[r2SCAN] zirconium mononitride (ZrN) in Fm3̄m, cubic, under uniaxial compression along [110], all other stress components relaxed: length of the most stretched Zr–N bond at 10% compressive strain = 2.309 angstrom, length of the most stretched Zr–N bond at 12% compressive strain = 2.310 angstrom, length of the most stretched Zr–N bond at 14% compressive strain = 2.311 angstrom, length of the most stretched Zr–N bond at 16% compressive strain = 2.305 angstrom, length of the most stretched Zr–N bond at 18% compressive strain = 2.297 angstrom, length of the most stretched Zr–N bond at 20% compressive strain = 2.289 angstrom